Computed values

LDA run on CN (space group Pnnm), Se_N, substituted fraction x = 1/32 finished: calculated HOMO-LUMO energy gap ΔEHL = 0.668 eV
r²SCAN+D3(BJ)-ATM run on Ga2S2Te (space group I41md), P substituting for S, 1 in 12 finished: calculated HOMO-LUMO energy gap ΔEHL = 0.000 eV
HSE06 run on scheelite-type VLuO4, Ta_Lu, substituted fraction x = 1/4 finished: calculated HOMO-LUMO energy gap ΔEHL = 1.078 eV, total magnetic moment per cell = 2 μ_B, maximum atom-resolved spin moment = 0.955 μ_B
HSE06 run on Sn3TiS4Te4 (space group Cm) finished: calculated HOMO-LUMO energy gap ΔEHL = 0.019 eV
DSH run on CsO4Br (space group I4_1/amd), Va_Br^{×}, 24-site supercell finished: calculated HOMO-LUMO energy gap ΔEHL = 3.887 eV
LDA run on cinnabar-type HgSe, Ni_Hg, substituted fraction x = 1/12 finished: calculated HOMO-LUMO energy gap ΔEHL = 0.030 eV
HSE06 run on VHf3O8 (space group C2/m) finished: calculated HOMO-LUMO energy gap ΔEHL = 2.756 eV, maximum atom-resolved spin moment = 0.883 μ_B
HSE06 run on Sc3PdAg3O8 (space group C2/m), Cd substituting for Ag (site 2 of 2), 1 in 6 finished: calculated HOMO-LUMO energy gap ΔEHL = 0.000 eV, total magnetic moment per cell = 1 μ_B, maximum atom-resolved spin moment = 0.339 μ_B
PBEsol run on RuK2O2F4 (space group C2/m) finished: calculated HOMO-LUMO energy gap ΔEHL = 1.037 eV
HSE06 run on wurtzite BP, Se_B, substituted fraction x = 1/36 finished: calculated HOMO-LUMO energy gap ΔEHL = 0.000 eV
LDA run on Ru2SrO6 (space group P-31m), P_O, substituted fraction x = 1/18 finished: calculated HOMO-LUMO energy gap ΔEHL = 0.000 eV
r2SCAN run on Pb2SeTe (space group C2/m) finished: calculated HOMO-LUMO energy gap ΔEHL = 0.868 eV
HSE06 run on Pb3SnS4 (space group Pm), neutral S vacancy (site 3 of 4), 32-atom cell finished: calculated HOMO-LUMO energy gap ΔEHL = 0.153 eV
r²SCAN+rVV10 run on HfTe5 (space group Cmcm), Mo_Hf, substituted fraction x = 1/6 finished: calculated HOMO-LUMO energy gap ΔEHL = 0.000 eV
DSH run on beta-Sr2SiO4 (space group P2_1/c), In_Si, substituted fraction x = 1/4 finished: calculated HOMO-LUMO energy gap ΔEHL = 4.694 eV, total magnetic moment per cell = 1 μ_B, maximum atom-resolved spin moment = 0.592 μ_B
HSE06 run on Al2Ga3N2As3 (space group Cm) finished: calculated HOMO-LUMO energy gap ΔEHL = 0.000 eV
optB88-vdW run on GeAs2Te4 (space group R-3m), P substituting for Ge, 1 in 4 finished: calculated HOMO-LUMO energy gap ΔEHL = 0.000 eV
MS1 run on Sn3Pb4S7 (space group R3m), Bi_Pb (site 2 of 4), 25% Bi doping finished: calculated HOMO-LUMO energy gap ΔEHL = 0.000 eV
HSE06 run on ferroelectric NbLiO3 (space group R3c), Zn_Nb, substituted fraction x = 1/8 finished: calculated HOMO-LUMO energy gap ΔEHL = 2.192 eV, total magnetic moment per cell = 3 μ_B, maximum atom-resolved spin moment = 0.733 μ_B
r²SCAN+D3(BJ)-ATM run on Al6NAsSb4 (space group C2), Te_Sb (site 1 of 4), 6.25% Te doping finished: calculated HOMO-LUMO energy gap ΔEHL = 0.000 eV
PBEsol run on ε-In2S3, Ag_In, substituted fraction x = 1/16 finished: calculated HOMO-LUMO energy gap ΔEHL = 0.035 eV
OFR2 run on Al4CdP4Se (space group R3m), P_Al^{×} (site 1 of 4), 40-site supercell finished: calculated HOMO-LUMO energy gap ΔEHL = 0.000 eV
LDA run on Ga3In4N7 (space group Cm), C_N (site 6 of 7), substituted fraction x = 1/21 finished: calculated HOMO-LUMO energy gap ΔEHL = 0.000 eV
HSE06 run on Al2Ga2P3Sb (space group Amm2), Va_Ga^{×} (next to 2 P and 2 Sb), 32-site supercell finished: calculated HOMO-LUMO energy gap ΔEHL = 0.000 eV
DSH run on Ta2SrO6 (space group P4/mmm), Va_Ta^{×}, 36-site supercell finished: calculated HOMO-LUMO energy gap ΔEHL = 4.074 eV, total magnetic moment per cell = 1 μ_B, maximum atom-resolved spin moment = 0.340 μ_B
r2SCAN run on Ga7As6Sb (space group Cm), Sb_As^{×} (site 5 of 6), 42-site supercell finished: calculated HOMO-LUMO energy gap ΔEHL = 0.097 eV
TASK run on ilmenite SnZnO3, Co_Zn, 25% Co doping finished: calculated HOMO-LUMO energy gap ΔEHL = 0.943 eV
PBEsol run on CdHg2SSe2 (space group Cm), As substituting for S, 1 in 6 finished: calculated HOMO-LUMO energy gap ΔEHL = 0.000 eV
mBJ run on chalcopyrite MgGeP2, Se_Ge, 12.5% Se doping finished: calculated HOMO-LUMO energy gap ΔEHL = 0.677 eV
PBEsol run on Ge13Si (space group R3), Va_Ge^{×} (site 2 of 5), 42-site supercell finished: calculated HOMO-LUMO energy gap ΔEHL = 0.000 eV
LDA run on Li2AgBiCl6 (space group R3), neutral Li interstitial, 30-atom cell finished: calculated HOMO-LUMO energy gap ΔEHL = 0.356 eV
AM05 run on CrAsSe (space group Pca21), neutral As interstitial, 24-atom cell finished: calculated HOMO-LUMO energy gap ΔEHL = 0.000 eV